Calculated properties

1. CdHgZn2S4 (Cm): ωB97X computed band gap 6.3 eV
2. La6AgIn5, (010) film, about 8 Å thick ({110} on the underlying cubic axes), with Ga for the outermost In: WC work function 2.8 eV
3. LiSrP (P63/mmc), (11-20) surface, film 8.7 angstroms in thickness: rVV10 (remark: doubtful: it includes the strain energy of another functional's geometry) surface energy 1.0 J/m2
4. alpha-lanthanum metaborate, substitutional As on the O site (site 1 of 3), substituted fraction x = 1/36: HSE computed widest gap near the Fermi level 2.504 eV, computed gap between filled and empty levels 2.504 eV, net spin moment of the cell 1 μB, largest spin moment on one atom 0.279 μB
5. Sr2AsCl (R-3m), (11-20) surface, film 11.1 angstroms in thickness: GW (G0W0 from r2SCAN) computed band gap 2.1 eV
6. SrLaZn2Si2 (P-3m1), (11-20) surface, 6.3 Å film: HSE (remark: doubtful: it includes the strain energy of another functional's geometry) surface energy 1.2 J/m2
7. Cd3Hg2Se2Te3 (Cm), (010) surface, film 6.7 angstroms in thickness: GGA-PBEsol computed band gap 1.1 eV
8. Ta3W2Mo (P2/m), (100) surface, 11.2 Å film: MACE-MPA-0 (machine-learned potential) surface energy 3.5 J/m2
9. Cu4Hg2Sn2Te7I (P1), middle dopant–dopant configuration: r2SCAN+SOC (remark: doubtful: it includes the strain energy of another functional's geometry) interaction energy of the pair (negative for attraction) -0.163 eV
10. InAl5Sb6 (Pm), substitutional Se on the Sb site (site 6 of 6), substituted fraction x = 1/12: r²SCAN lattice constant a 7.624 Å, lattice constant b 4.418 Å, lattice constant c 10.73 Å, mean distance from the doped site to its 4 nearest neighbours 2.633 Å, change in volume per atom -0.989 %
11. Ga5Al2As5Sb2 (Cm), neutral vacant Sb site (next to 4 Ga), pure-element reservoirs, 42-atom supercell: MACE-MPA-0 (machine-learned potential) (remark: doubtful) defect formation energy 1.7 eV
12. La4Ni3O8 (I4/mmm): PBEsol+DMFT largest lasting moment of a d shell in the paramagnet 0.487 μB, largest instantaneous moment of a d shell 1.056 μB
13. BiSO (I4/mmm): GGA-PBEsol volume 19 Å³/atom
14. D022 vanadium trialuminide (I4/mmm): MS-PBEl (remark: doubtful: the average over energy may be far from the value at the Fermi level itself, and can even change the other way) density of states within about 0.4 eV of the Fermi level 0.258 states/eV per atom
15. HfZr2 (P6/mmm), (10-11) surface, 10.0 Å film: r2SCAN+SOC work function 3.9 eV
16. Ga3Al3P4As2 (P-4m2): r²SCAN lattice constant a 3.917 Å, lattice constant c 16.58 Å
17. CsCdInP2 (C2/m), (100) surface, film 6.8 angstroms in thickness: GGA-PBEsol surface energy 0.3 J/m2
18. Co2Al5 (P63/mmc), substitutional Ru on the Co site (12-fold site), substituted fraction x = 1/8: PET-OMat-S (machine-learned potential) substitution energy -0.4 eV
19. ordered Sn0.125Ge0.875Se (Pm): vdW-DF2 computed widest gap near the Fermi level 1.185 eV, computed gap between filled and empty levels 1.185 eV
20. Fe3Ir (Fm-3m), neutral Ir vacancy, 32-atom cell: r²SCAN density of states within about 0.4 eV of the Fermi level 0.548 states/eV per atom, spin polarisation near the Fermi level -38.61 %, net spin moment of the cell 75.13 μB, largest spin moment on one atom 3.145 μB
21. CaTiF6 (calcium hexafluorotitanate) (R-3), substitutional vanadium on the Ti site, substituted fraction x = 1/4: HSE computed gap between filled and empty levels 3.478 eV, largest spin moment on one atom 0.960 μB
22. ordered Hf0.5Ti0.5B2 (I-4m2), (100) surface, film 9.5 angstroms in thickness: GGA-PBEsol computed band gap 0.0 eV
23. ordered Hg0.4Zn0.6S (Imm2), (010) surface, film 9.9 angstroms in thickness: HSE computed band gap 2.3 eV
24. ZrNb5Mo10 (Imma), middle pair: HSE density of states within about 0.4 eV of the Fermi level 0.532 states/eV per atom
25. BaAgCdGe2 (F222): GGA-PBEsol (remark: doubtful: it relaxed to a cell whose proportions differ from the given one's by over 8%) computed band gap 0.0 eV
26. Hg4SeSTe2 (C2): ωB97X (remark: doubtful: it includes the strain energy of another functional's geometry) energy of mixing from Hg2SeTe and Hg2STe in the I-42d structure 0.855 meV/atom
27. AgCu8 (R-3), (10-11) surface, film 3.8 angstroms in thickness: HSE computed band gap 0.0 eV
28. Ba4Ca5 (I4/mmm): r²SCAN lattice constant a 12.44 Å, lattice constant c 6.166 Å
29. Sr3In3SnGe2H3 (R3): rSCAN hole mass (harmonic mean over directions) 0.131 m_e
30. NaLiBe2P2 (P-3m1), (11-20) surface, film 3.6 angstroms in thickness: HSEsol computed smallest direct gap 2.711 eV
31. Ga4BP4Sb (R3m), (11-20) surface, 3.8 Å film: GGA-PBEsol ionization energy 5.3 eV
32. Sr2NiCuSb2 (P-6m2): PBEsol+DMFT largest lasting moment of a d shell in the paramagnet 0.302 μB, largest instantaneous moment of a d shell 0.939 μB